Within GGA-PBEsol, the neutral hafnium vacancy (V_Hf) in hafnium germanate (HfGeO₄) (Cmmm) (24 atoms/cell) is found to have an average outward displacement of the defect's nearest neighbors of 0.100 Å and a maximum host-atom displacement Δr_max of 0.204 Å.
Within GGA-PBE, the neutral oxygen vacancy (V_O) (next to 1 Si) in Ba₆SiGeO₁₀ (I4̄2m) (36 atoms/cell) is found to have an average outward displacement of the defect's nearest neighbors of -0.086 Å and a maximum host-atom displacement Δr_max of 0.121 Å.
Neutral phosphorus on the gallium site (P_Ga) in GaInPAs (R3m) (28 atoms/cell) was studied in GGA-PBE, where its average outward displacement of the defect's nearest neighbors equals 0.028 Å and its maximum host-atom displacement Δr_max equals 0.131 Å.
Within rev-vdW-DF2, a neutral Te vacancy (next to 3 Ge and 3 Sb) in GeSb2Se2Te2 (R3m) (28-atom cell) is found to have an average outward displacement of the defect's nearest neighbors of -0.075 Å and a maximum host-atom displacement Δr_max of 0.194 Å.
Within r²SCAN, the neutral germanium vacancy (V_Ge) (site 1 of 5) in ordered Si₀.₅Ge₂.₅N₄ (Pm) (28 atoms/cell) is found to have an average outward displacement of the defect's nearest neighbors of 0.011 Å and a maximum host-atom displacement Δr_max of 0.317 Å.
Within GGA-PBE, a neutral S vacancy (site 4 of 6) in CdZn2S3 (P3m1) (36-atom cell) is found to have an average outward displacement of the defect's nearest neighbors of -0.296 Å and a maximum host-atom displacement Δr_max of 0.507 Å.
Within GGA-PBEsol, the neutral indium vacancy (V_In) in InCu₂ScO₄ (P3̄m1) (32 atoms/cell) is found to have an average outward displacement of the defect's nearest neighbors of 0.177 Å and a maximum host-atom displacement Δr_max of 0.302 Å.
Neutral platinum on the sulfur site (Pt_S) in Pt₂KS₃ (R3̄m) (24 atoms/cell) was studied in r²SCAN, where its average outward displacement of the defect's nearest neighbors equals 0.028 Å and its maximum host-atom displacement Δr_max equals 0.207 Å.
Within rev-vdW-DF2, the neutral iron vacancy (V_Fe) in iron(III) bromide (FeBr₃) (R3̄) (32 atoms/cell) is found to have an average outward displacement of the defect's nearest neighbors of 0.117 Å and a maximum host-atom displacement Δr_max of 0.282 Å.
Within r²SCAN, a neutral Ge vacancy (site 2 of 2) in Ge3N4 (P31c) (28-atom cell) is found to have an average outward displacement of the defect's nearest neighbors of 0.064 Å and a maximum host-atom displacement Δr_max of 0.392 Å.
The neutral platinum vacancy (V_Pt) in fluorite-type Sn₂Pt (24 atoms/cell) was studied in GGA-PBE, where its average outward displacement of the defect's nearest neighbors equals -0.081 Å and its maximum host-atom displacement Δr_max equals 0.081 Å.
The neutral aluminum vacancy (V_Al) (next to 8 Al, 2 Nb and 2 Ta) in ordered Ta₀.₅Nb₀.₅Al₃ (P4/mmm) (32 atoms/cell) was studied in GGA-PBE, where its average outward displacement of the defect's nearest neighbors equals -0.055 Å and its maximum host-atom displacement Δr_max equals 0.122 Å.
Neutral phosphorus on the boron site (P_B) in GaBPAs (P3m1) (36 atoms/cell) was studied in r²SCAN, where its average outward displacement of the defect's nearest neighbors equals 0.277 Å and its maximum host-atom displacement Δr_max equals 0.366 Å.
Within rev-vdW-DF2, the neutral germanium vacancy (V_Ge) in GeSb₂Se₄ (R3m) (28 atoms/cell) is found to have an average outward displacement of the defect's nearest neighbors of -0.004 Å and a maximum host-atom displacement Δr_max of 0.210 Å.
Within GGA-PBEsol, the neutral zirconium vacancy (V_Zr) in ordered Zr₀.₅Hf₀.₅O₂ (P4̄m2) (+1% biaxial strain in the (001) plane, 24-atom supercell) is found to have an average outward displacement of the defect's nearest neighbors of 0.086 Å and a maximum host-atom displacement Δr_max of 0.220 Å.
Within GGA-PBE, the neutral silicon vacancy (V_Si) (next to 1 Si and 3 Sn) in ordered Si₀.₅Sn₀.₅ (R3m) (32 atoms/cell) is found to have an average outward displacement of the defect's nearest neighbors of -0.320 Å and a maximum host-atom displacement Δr_max of 0.332 Å.
A neutral Si vacancy in IrSi (P213) (32-atom cell) was studied in GGA-PBEsol, where its average outward displacement of the defect's nearest neighbors equals -0.011 Å and its maximum host-atom displacement Δr_max equals 0.134 Å.
Within GGA-PBEsol, a neutral Ti vacancy in ZrTi4N5 (I4/m) (30-atom cell) is found to have an average outward displacement of the defect's nearest neighbors of 0.089 Å and a maximum host-atom displacement Δr_max of 0.122 Å.
A neutral O vacancy in cubic perovskite BaMoO3 (Pm-3m) (40-atom cell) was studied in GGA-PBEsol, where its average outward displacement of the defect's nearest neighbors equals 0.024 Å and its maximum host-atom displacement Δr_max equals 0.034 Å.
Within GGA-PBEsol, a neutral Si vacancy (site 2 of 2) in SnGeSi2O8 (Pmmm) (36-atom cell) is found to have an average outward displacement of the defect's nearest neighbors of 0.174 Å and a maximum host-atom displacement Δr_max of 0.241 Å.
The neutral arsenic vacancy (V_As) (site 4 of 6) in AlB₅As₆ (Pm) (24 atoms/cell) was studied in GGA-PBEsol, where its average outward displacement of the defect's nearest neighbors equals -0.557 Å and its maximum host-atom displacement Δr_max equals 2.213 Å.
Within GGA-PBEsol, the neutral silver vacancy (V_Ag) in AlAgSeTe (I2₁2₁2₁) (32 atoms/cell) is found to have an average outward displacement of the defect's nearest neighbors of -0.213 Å and a maximum host-atom displacement Δr_max of 0.286 Å.
The neutral titanium vacancy (V_Ti) (site 2 of 3) in Ti₅ZrN₆ (C2/m) (36 atoms/cell) was studied in GGA-PBEsol, where its average outward displacement of the defect's nearest neighbors equals 0.072 Å and its maximum host-atom displacement Δr_max equals 0.125 Å.
Neutral gallium on the indium site (Ga_In) in Ga₃InSe₃S (P3m1) (32 atoms/cell) was studied in PBE+D3(BJ), where its average outward displacement of the defect's nearest neighbors equals -0.139 Å and its maximum host-atom displacement Δr_max equals 0.204 Å.
A neutral In vacancy in rock-salt InN (Fm-3m) (32-atom cell) was studied in GGA-PBEsol, where its average outward displacement of the defect's nearest neighbors equals 0.155 Å and its maximum host-atom displacement Δr_max equals 0.155 Å.
The neutral nitrogen vacancy (V_N) in ordered Sc₀.₅Al₀.₅N (C2/m) (in-plane biaxial strain of +1%, (112̄0) orientation (pseudocubic {110}), 36-atom simulation cell) was studied in GGA-PBE, where its average outward displacement of the defect's nearest neighbors equals 0.070 Å and its maximum host-atom displacement Δr_max equals 0.100 Å.
The neutral tin vacancy (V_Sn) in SnNbS₂ (P6₃/mmc) (32 atoms/cell) was studied in GGA-PBE, where its average outward displacement of the defect's nearest neighbors equals -0.031 Å and its maximum host-atom displacement Δr_max equals 0.032 Å.
A neutral Cs vacancy in CsKTeCl6 (F-43m) (36-atom cell) was studied in GGA-PBE, where its average outward displacement of the defect's nearest neighbors equals 0.013 Å and its maximum host-atom displacement Δr_max equals 0.045 Å.
Within GGA-PBEsol, neutral yttrium on the niobium site (Y_Nb) in NbYB₄ (Pmmm) (24 atoms/cell) is found to have an average outward displacement of the defect's nearest neighbors of 0.042 Å and a maximum host-atom displacement Δr_max of 0.048 Å.
Neutral gallium on the aluminum site (Ga_Al) in ordered Ga₀.₅Al₀.₅N (R3̄m) (32 atoms/cell) was studied in GGA-PBEsol, where its average outward displacement of the defect's nearest neighbors equals 0.034 Å and its maximum host-atom displacement Δr_max equals 0.034 Å.
Within GGA-PBEsol, the neutral magnesium vacancy (V_Mg) in MnMg₂B₆ (C2/m) (27 atoms/cell) is found to have an average outward displacement of the defect's nearest neighbors of 0.000 Å and a maximum host-atom displacement Δr_max of 0.110 Å.
Neutral aluminum on the boron site (Al_B) in AlBAsSb (R3m) (28 atoms/cell) was studied in r²SCAN, where its average outward displacement of the defect's nearest neighbors equals 0.264 Å and its maximum host-atom displacement Δr_max equals 0.270 Å.